{"formula": "CsNbN2", "sg": "Fd-3m, #227", "xc": "r²SCAN", "magnetic moment [μB/atom]": 0.00}
{"formula": "InGeSe3", "sg": "R-3, #148", "xc": "r²SCAN+rVV10", "magnetic moment [μB/atom]": 0.00}